First-principles data

Task: estimate the PBEsol on HSE06 geometries result for the vacancy–carbon complex (VB–CN) in BN [F-43m] (charge 0, spin 1, about C3v symmetry, nucleus: B with 4 N at 1.53 to 1.58 Å, 1.53 Å from the atom with the most spin, mean of 6 alike) (remark: the sign means little, as η is near 1).
Answer: ¹¹B quadrupolar coupling constant C_Q 0.34 MHz

Q: What does hybrid DFT (HSE06) give for the carbon–boron complex (CN–BSi) in sinoite (Si2N2O) (charge -1, spin 1/2, about C1 symmetry, nucleus: B with 1 O at 1.49 Å, 2 N at 1.60 Å and 1 C at 1.63 Å, part of the defect, 1.63 Å from the atom with the most spin)?
A: The ¹¹B quadrupolar coupling constant C_Q is -1.00 MHz, the η is 0.31, the integrated spin magnetization in the atom's Voronoi volume is -0.002 electrons, the s-projected spin magnetization within the atom's PAW sphere is -0.005 electrons and the net p-electron spin within the atom's projector augmented-wave sphere is -0.013 electrons.